{"formula": "TiCu3Al", "sg": "No. 63", "xc": "optB88-vdW", "remark": "doubtful: it includes the strain energy of another functional's geometry", "formation energy [eV per atom]": -0.23}
{"formula": "CaNiSi2", "sg": "No. 65", "xc": "DFT-r2SCAN", "formation energy [eV per atom]": -0.58}
{"formula": "MnFe9CoPt", "sg": "No. 139", "case": "I4/mmm order with 100% unlike pairs", "xc": "DFT-r2SCAN", "formation energy [eV per atom]": -0.08}
{"formula": "Co4Pt3Ni3", "sg": "No. 156", "xc": "DFT-PBEsol", "formation energy [eV per atom]": 0.06}
{"formula": "Ti3MoCoAl5", "sg": "No. 99", "xc": "N12", "remark": "doubtful: it includes the strain energy of another functional's geometry", "formation energy [eV per atom]": -0.39}
{"formula": "VFe", "sg": "Imma", "xc": "BLYP", "remark": "doubtful: it includes the strain energy of another functional's geometry", "formation energy [eV per atom]": -0.08}
{"formula": "Hf2Fe2Ir2AlGa", "sg": "P-4m2", "xc": "DFT (LDA)", "remark": "doubtful: it includes the strain energy of another functional's geometry", "formation energy [eV per atom]": -0.69}
{"formula": "ordered NbReS3.5Te0.5", "sg": "No. 6", "xc": "vdW-DF3-opt1", "remark": "doubtful: it includes the strain energy of another functional's geometry", "formation energy [eV per atom]": -0.96}
{"formula": "ThRhAs", "sg": "P-43m", "xc": "DFT-PBEsol", "formation energy [eV per atom]": -0.47}
{"formula": "Ti3NbMn4", "sg": "No. 12", "xc": "DFT-HSE06", "remark": "doubtful: it includes the strain energy of another functional's geometry", "formation energy [eV per atom]": 0.56}
{"formula": "PtFeCo6", "sg": "No. 65", "xc": "DFT-r2SCAN", "formation energy [eV per atom]": -0.04}
{"formula": "In2GaBP4", "sg": "No. 121", "xc": "DFT-PBEsol", "formation energy [eV per atom]": -0.15}
{"formula": "Ta2TiVC3", "sg": "Cm", "xc": "LAK", "remark": "doubtful: it includes the strain energy of another functional's geometry", "formation energy [eV per atom]": -0.74}
{"formula": "Pu4LaCo3", "sg": "No. 140", "xc": "AM05", "remark": "doubtful: it includes the strain energy of another functional's geometry", "formation energy [eV per atom]": -0.02}
{"formula": "ordered Ni5Al0.5Ga0.5As", "sg": "No. 139", "xc": "DFT-r2SCAN", "formation energy [eV per atom]": -0.33}
{"formula": "CdI2-type silicon(IV) sulfide", "experiment": "SiS2 (Ibam): formation enthalpy = -250.6 kJ/mol, or -0.8658 eV/atom (298 K)", "xc": "r²SCAN+D3(BJ)", "formation energy [eV per atom]": -0.72}